## VHfTaS6 in R3, #146
rev-vdW-DF2 results
computed band gap: 0.00 eV

## trigonal Ge2Bi2Te5, under biaxial strain of -1.6% in the (0001) plane
LDA results
computed band gap: 0.64 eV

## RbNaCuP in P21/m
mBJ results
computed band gap: 1.51 eV

## RuO4 in C2/c
GLLB-SC results
computed band gap: 3.83 eV

## Cd3N2 in C2/m, #12, cell parameters taken from Ca3N2
HSE06 results
computed band gap: 0.00 eV

## C10H16N2O8Pd in P1, #1, under an applied pressure of 0.5 GPa
evGW0@PBEsol results
computed band gap: 5.66 eV

## C12H12Se4 in C2/m, #12, under an applied pressure of 4.5 GPa
r²SCAN results
computed band gap: 1.44 eV

## Cu3In in Fm-3m, #225
PBEsol+SOC results
computed band gap: 0.00 eV

## Cu2Al3 in I4/mmm
LAK results
computed band gap: 0.00 eV

## C16H11N3 in P-1, #2, under an applied pressure of 3 GPa
HLE16 results
computed band gap: 1.85 eV

## Sr2CaTi3O9 in Pm
r2SCAN+D3(BJ) results
computed band gap: 2.60 eV

## Sr2MgSe3 in P-3m1, #164, cell parameters taken from Sr2MgS3
WC results
computed band gap: 1.74 eV